An O atom (bonded to Ru, and to 3 Mo of the surface; one of 3 alike) of intact adsorbed RuO4 on clean Mo(110) surface (adsorbed at a surface density of 0.89 × 10¹⁴ per cm²) was studied in RPBE ΔSCF on r²SCAN+rVV10 geometries (remark: not checked against measurements; partly dissociated, with a bond stretched by over 18%; at best metastable, as a reacted form is lower), where its O 1s core-level shift (CLS) from O bound to Ru in gas-phase RuO4 after conversion to the vacuum scale by adding the adsorbate-free surface's work function equals -3.78 eV.
Within r2SCAN meta-GGA, the Shockley partial of 30° character in SiC (space group F-43m) (Burgers vector 1/6⟨112⟩, line along ⟨110⟩, glide plane (111), core structure: glide set, with its core atoms paired along the line, dipole array with cores 15 Å apart) (remark: not checked against measurements) is found to have a dislocation core energy per unit length (core radius rc = b), average of the C and Si cores of 0.393 eV/Å, an average line energy of the C- and Si-terminated dislocation cores, sum of core, elastic strain and fault terms of 0.959 eV/Å, a prelogarithmic energy factor of 0.319 eV/Å and an excess volume per unit length, mean of the C and Si cores of 1.2 Å³/Å.
A Si dangling bond (backed by three Si, a centre of the Pb family) near the interface of SiO2/Si(110) interface (0.8 Å into the Si from interface 2, total charge 0, reaction: Si• + H2 → Si-H + H) was studied in RPBE (remark: one path at one site in one model; the released atom ends up bonded, not free; the same calculation in HSE06 missed its lab check), where its forward activation energy equals 0.90 eV, its Ea,rev equals 0.26 eV and its reaction energy equals 0.64 eV.
Within HSE06 hybrid DFT, N_O in rutile GeO2 (charge state +2, total spin 1/2, approximate point group C1) (remark: this charge is never the stable one) is found to have a summed spin population Σρ(Ge) of 0.00 electrons, a summed spin population Σρ(N) of 0.79 electrons and a summed spin population Σρ(O) of 0.21 electrons.
Within r2SCAN meta-GGA, Cl substituting for Al at the coincidence interface of NiAl(110) with bcc Ta(110) (one solute atom per 0.70 nm², matched at 2:3 surface cells, rotated by 0°, Ta strained by 0.1% and 0.1%) (remark: this method missed its lab check; an idealized interface, with no sites tried inside the Ta; the conductor would break within itself first) is found to have a change in Griffith work of interfacial separation per solute atom (Rice-Wang, negative if embrittling), solute on the NiAl fracture surface of -2.17 eV and a change in Griffith work of interfacial separation due to the solute, per unit area, solute on the NiAl free surface after cleavage of -0.50 J/m2.
Within B2GP-PLYP-D3(BJ)//ωB97X-D3(BJ), the gas-phase dissociative ionization e⁻ + AlMe(OEt) → Al(OEt)⁺ + CH3 + 2 e⁻ (remark: not checked against measurements) is found to have a thermodynamic threshold energy at 0 K of 9.87 eV.
Within LAK on r²SCAN geometries, an O atom (bonded to 2 In and 1 Ga at 1.89 to 2.04 Å) in low-density a-InGaZnO4 (ρ = 4.75 g/cm³) (pristine structure from quench run 8) (remark: such values missed their lab check; a learned potential made the glass) is found to have a ¹⁷O quadrupole coupling C_Q (eQV_zz/h) of 4.25 MHz.
antipolar orthorhombic (Pbca) Hf0.5Zr0.5O2 doped with 6.25 cat.% Ti (epitaxial constraint: polar phase (001), biaxial strain -1%, orientation of lowest energy for this phase, 1 SQS, Hf15Zr15Ti2O64) was studied in HSE06 on r²SCAN+rVV10 geometries (remark: not checked against measurements), where its energy relative to the polar o-phase (Pca2_1) film equals -14.5 meV per formula unit.
Within r²SCAN+rVV10, the reaction Al-O + HCl → Al-Cl + H-O of one molecule with one Al-O bond in amorphous-phase Al2O3 (one site picked for a low TS (d(Al–O) = 1.77 Å, CN(attacked Al) = 4 O, CN(leaving O) = 3 Al, ∠Al–O–Al = 91° and 138° to the bond), product) (remark: a learned potential made the glass; other bonds change too; the molecule falls apart with next to no barrier; the attacked bond doesn't fully break) is found to have an Al···O separation of the attacked centre and the leaving atom of 1.85 angstrom, a r(Al_attacked–Cl_molecule) of 2.56 angstrom, an internuclear distance r from the transferred H to the Cl of the attacking molecule of 2.32 angstrom and a distance between the leaving-group oxygen and the transferring hydrogen of 0.98 angstrom.
A C atom (in C4H10NSi; bonded to 3 H and C; one of 2 alike) of reacted SiH3(NEt2) (split into C4H10NSi (on Ir) and 3 × H (on Ir)) on clean Ir(111) surface (adsorbed at a surface density of 0.98 × 10¹⁴ per cm²) was studied in r²SCAN ΔSCF on r²SCAN+rVV10 geometries (remark: its lab check passed, but had no case like this; other products may be lower; the hole is probably overscreened in this small cell; a charge-transfer final state, so the main line may lie higher), where its C 1s XPS peak position on a Fermi-referenced binding-energy scale calibrated with one measured line equals 284.59 eV.
An O atom (bonded to 2 In and 1 Ga; 3.14 Å from the defect) at an O vacancy (charge 0; the missing O was bonded to 3 In and 1 Zn; nearest metals In at 1.7 Å, In at 2.1 Å, Zn at 2.4 Å, In at 2.7 Å and Zn at 3.1 Å) in amorphous In-Ga-Zn oxide (In:Ga:Zn = 4:2:3) was studied in LAK on r²SCAN geometries (remark: such values missed their lab check; a learned potential made the glass; it may ionize in a larger cell), where its ¹⁷O quadrupole coupling C_Q (eQV_zz/h) equals 3.87 MHz.
Within optB88-vdW//rev-vdW-DF2, the reaction Ir(Me-amd)(CO)* → Ir(Me-amd)* + CO* on Al/Ir-terminated IrAl(110) (Me-amd: N,N'-dimethylacetamidinate) (remark: this method puts whole depositions too far uphill) is found to have an energy of reaction with all species adsorbed separately of 0.44 eV.
Within PBE0-D3(BJ), the gas-phase reaction Mg(acac)2(PMe3) → Mg(acac)2 + PMe3 (acac: acetylacetonato) is found to have a d(Mg-P) to the leaving ligand in the reactant of 2.681 angstrom, a total Wiberg-Mayer bond order to the leaving ligand of 0.16, a relaxed bond stiffness (inverse compliance) of the bond being cleaved of 41 N/m, a Q_Bader(L), L = leaving ligand, reactant geometry of 0.05 e and a non-ZPE-corrected dissociation energy to fragments in their unrelaxed geometries of 85 kJ/mol.
the rupture of the Si–N bond of Si(NH2)3-N(SiH3)2 (a model cluster for silicon nitride) by a water molecule with the aid of ethane-1,2-diamine in aqueous solution (3 extra explicit H2O, [etchant] = 1 M, associative alternative to the lowest pathway found) was studied in PBE0-D3(BJ)/SMD//B3LYP-D4 (remark: this method missed its lab check; ωB97M-V's Si-N barriers are far below those from measured etch rates), where its Gibbs free energy barrier at 25 °C (largest rise from the reactants or any preceding minimum) equals 85.6 kJ/mol.
A freestanding 0.21 nm (001) film of TiSi2 (space group Fddd) (1 monolayer, setting with a shortest and c longest) was studied in RPBE on rescaled r²SCAN geometries, where its density of states at the Fermi level equals 0.798 states/(eV atom).
the Σ3 (55-7)/(-1-13)[1-10] asymmetric tilt grain boundary in fcc Cu was studied in r2SCAN meta-GGA (remark: may depend on the cell's size), where its radius of the largest interstitial hole, to the nearest nucleus equals 1.92 angstrom.
The reaction O-SiH2I* + NH2 → O-SiHI* + NH3 (hydrogen abstraction by a radical; following O-H* + SiH2I2 → O-SiH2I* + HI; the grafted Si is bonded to one O of the surface) on α-cristobalite SiO2(101) with 4.9 single silanols per nm² (1.63 nm² cell) was studied in HSE06-D3(BJ)//r²SCAN+rVV10 with a CCSD(T) cluster correction (remark: not checked against measurements), where its energy of reaction ΔEr (reactants and products both separated) equals -0.82 eV, its reaction energy from isolated reactants to adsorbed products (before desorption) equals -1.47 eV and its energy required to desorb the gaseous product equals 0.64 eV.
Within DFT (PBEsol), the A step (close-packed, with a square microfacet) on the (111) surface of CoSi2 (fluorite structure, unreconstructed, terrace ending in a whole Si-Co-Si layer, one layer high, from the vicinal (335) surface with terraces 11.9 Å wide, second lowest-energy edge termination in PBEsol at midway chemical potentials, whose least coordinated atom is Si with 5 neighbours, stoichiometric) is found to have a step relaxation energy per period (unrelaxed minus relaxed) of 72 meV, a number of extra broken bonds per step period relative to the terraces (2.76 Å cutoff) of 2.67, a period along the step edge of 3.76 angstrom and a h_step of 3.07 angstrom.
An O atom (bonded to 4 In; 3.57 Å from the defect) at interstitial H (charge -1; as H on metal; nearest metals In at 1.9 Å, In at 2.0 Å, In at 2.2 Å, In at 3.2 Å and Zn at 3.3 Å) in amorphous In-Zn-O with In:Zn = 5:1 was studied in r2SCAN meta-GGA (remark: such values missed their lab check; a learned potential made the glass; usually not the lowest form at this charge), where its ¹⁷O quadrupole coupling C_Q (eQV_zz/h) equals 2.65 MHz and its electric field gradient asymmetry parameter equals 0.59.
A C atom (bonded to H and 2 C, and to W of the surface) of intact adsorbed acetylacetone (enol) on clean W(110) surface (adsorbed at a surface density of 0.88 × 10¹⁴ per cm²) was studied in PBEsol ΔSCF on r²SCAN+rVV10 geometries (remark: not checked against measurements), where its core-level C 1s binding-energy shift (relative to C bonded to H and 2 C in gaseous Hacac, after adding the adsorbate-free surface's work function) equals -1.10 eV.
Within HSE06-D3(BJ)//r²SCAN+rVV10, the reaction Y* + F* + Hacac(g) → Y(acac)* + HF(g) at a top Y atom (originally bonded to 3 O and 3 F) on F-terminated bixbyite Y2O3(111) (3.1 F nm⁻²) (cell area 1.94 nm²) (remark: not checked against measurements; a state may be metastable) is found to have a reaction energy of the ligand's uptake of 0.11 eV.
Within LAK with a full core hole on r²SCAN geometries, an O atom (neighbours Zn at 2.04 Å (which has 4 O), In at 2.07 Å (5 O), In at 2.14 Å (5 O), In at 2.28 Å (6 O)) in amorphous In-Zn-O with In:Zn = 1:1 (defect-free, melt-quenched sample 3, broadened by 1 eV, energy scale aligned to the experimental peak of ZnO) (remark: not checked against measurements; a learned potential made the glass) is found to have a cross section at the 1st of 2 maxima in the O K-edge NEXAFS spectrum of 0.99 Mb and a X-ray absorption cross-section σ at the 2nd of 2 O K-edge peaks of 0.80 Mb.
Within HSE06 on r²SCAN+rVV10 geometries, polar orthorhombic (Pca21) HfO2 with La on 6.25% of the cation sites and compensating vacancies on 1.56% of the O sites ((001) film at +3% biaxial strain, one quasi-random Hf30La2O63 cell) (remark: not checked against measurements) is found to have a calculated bandgap energy (counting any defect levels) of 5.02 eV.
[Ru(C5H8NO4)(OH)(H2O)3]+ (solvent: water) (octahedral, doublet, ligand bound by 1 amine N and 1 carboxyl O, protonated at carboxyl O; ligand, in any protonation state: L-glutamate) was studied in B3LYP-D4/C-PCM with no outer waters, where its O–H distance for the bond involving the most positive hydrogen atom equals 0.972 angstrom, its vibrational zero-point energy equals 614.2 kJ/mol and its coordination number of the Ru center equals 6.